Task: estimate the OFR2 result for rhombohedral La₂Rh₃Au (space group R-3m, #166).
Answer: DOS within ~0.4 eV of EF 0.669 states/eV per atom

Task: estimate the DFT (PBEsol) result for RbKPtTe2 (space group Imm2).
Answer: bulk modulus B0 25 GPa

Task: estimate the r2SCAN+SOC result for tetragonal Pt₂AuCu₉ (space group P4/mmm, #123).
Answer: DOS within ~0.4 eV of EF 0.326 states/eV per atom

Q: What does r2SCAN meta-GGA give for substitutional lanthanum on the yttrium site (next to 2 Au and 4 Se) in tetragonal Y₅AuSe₄ (space group I4/m, #87) (1 in 20)?
A: The energy of substitution is -0.06 eV.